HSE06 predicts that the (110) surface of Zr2Ta2Rh [I4/mmm] (7.0 Å film) has a vacuum work function of 4.22 eV.
r2SCAN gives cubic Y$_2$RuNi (110) [Fm$\bar{3}$m] (7.1 Å film) a vacuum work function of 3.63 eV.
PBEsol gives tetragonal Hf$_5$Fe$_4$Cu (101) [P4/mmm] (9.1 Å film) a vacuum work function of 3.99 eV.
PBEsol predicts that monoclinic Ir$_2$Co (100) [C2/m] (9.3 Å film) has a vacuum work function of 5.27 eV.
SCAN+rVV10 predicts that Sb substituting for Te (site 1 of 3) in a sheet of Pt4S2Se3Te3 (1 in 6) (remark: doubtful) has a vacuum work function of 4.52 eV.
HSE06 predicts that tetragonal MgIrZn (110) [I4mm] (13.3 Å film) has a vacuum work function of 4.29 eV.
r2SCAN gives a film, in (001) orientation, of ScTiSi (about 7 Å thick (on the ordered crystal's own axes), with Y for the outermost Sc) a vacuum work function of 2.54 eV.
HISS gives tetragonal NbWO$_4$ (110) [I4$_1$md] (4.9 Å film) a vacuum work function of 5.10 eV.
v2-sregTM gives tetragonal ScGeTe (100) [P4/nmm] (17.2 Å film) a vacuum work function of 4.56 eV.
optB86b-vdW predicts that tetragonal MgLaIrGe$_2$ (100) [I$\bar{4}$m2] (10.4 Å film) has a vacuum work function of 3.85 eV.
AM05 predicts that tetragonal TaRuRhGa (100) [I$\bar{4}$m2] (6.2 Å film) has a vacuum work function of 4.27 eV.
LDA predicts that the (110) surface of NbPd [P4/mmm] (11.8 Å film) has a vacuum work function of 4.59 eV.
PBEsol predicts that S-site P ($\mathrm{P_{S}}$) (site 2 of 4) in a sheet of TaMo$_3$S$_4$Se$_4$ (1 in 12) (remark: doubtful) has a vacuum work function of 5.46 eV.
MS0 predicts that tetragonal TaVSi (100) [P4/nmm] (5.3 Å film) has a vacuum work function of 4.36 eV.
LDA+SOC gives the (110) surface of Y2TeSe [P4mm] (8.7 Å film) a vacuum work function of 3.07 eV.
r²SCAN+SOC gives monoclinic RhAu$_3$Cu$_4$ (100) [C2/m] (10.0 Å film) a vacuum work function of 4.94 eV.
HSE06 gives the (110) surface of La3ZnIn2 [P4/mmm] (10.6 Å film) a vacuum work function of 2.98 eV.
HSE06 predicts that orthorhombic Fe$_4$Co$_4$PtNi (010) [Amm2] (7.2 Å film) has a vacuum work function of 4.29 eV.
r2SCAN predicts that monoclinic WCr$_5$ (100) [C2/m] (8.6 Å film) has a vacuum work function of 4.25 eV.
r²SCAN+SOC gives the (110) surface of Co2GaAl [Fm-3m] (4.0 Å film) (remark: doubtful) a vacuum work function of 4.51 eV.
PBEsol gives a film, in (110) orientation, of ThSe (about 10 Å thick) a vacuum work function of 2.67 eV.
PBEsol gives tetragonal Zr$_4$TiIn$_5$ (110) [P4/mmm] (4.4 Å film) a vacuum work function of 3.95 eV.
PBEsol gives the (101) surface of Ba4AgIn [P4/mmm] (15.9 Å film) a vacuum work function of 2.28 eV.
HSE06 gives cubic Cs$_2$TcBr$_6$ (110) [Fm$\bar{3}$m] (7.4 Å film) a vacuum work function of 5.71 eV.
PBEsol gives monoclinic IrNi$_3$B$_2$ (110) [C2/m] (10.1 Å film) a vacuum work function of 5.17 eV.
r2SCAN predicts that the (100) surface of SrMg2Ir2 [I4/mmm] (8.7 Å film) has a vacuum work function of 3.64 eV.
SOGGA predicts that a film, in (110) orientation, of TiTaWAl (about 12 Å thick, with Ag for the outermost Al) has a vacuum work function of 4.66 eV.
r²SCAN+rVV10 gives cubic MgPd$_2$Ga (110) [Fm$\bar{3}$m] (6.5 Å film) a vacuum work function of 4.46 eV.
PBEsol gives tetragonal Fe$_8$N (101) [I4/mmm] (8.3 Å film) a vacuum work function of 4.96 eV.
HSEsol gives orthorhombic Hf$_2$Zr$_3$Rh$_3$ (100) [Immm] (8.5 Å film) a vacuum work function of 3.86 eV.
HSE06 predicts that a (10-10) film of Y3Rh2Au3 (about 12 Å thick (on the ordered crystal's own axes), with Co for the outermost Rh) has a vacuum work function of 3.29 eV.
r²SCAN+D3(BJ)-ATM predicts that tetragonal TaNb$_4$ (001) [I4/m] (4.9 Å film) has a vacuum work function of 3.66 eV.